Calculated properties

perovskite potassium magnesium hydride by r²SCAN -> rms displacement along one axis at 298 K (K) 0.111 Å, rms displacement along one axis at 298 K (Mg) 0.092 Å, rms displacement along one axis at 298 K (H) 0.161 Å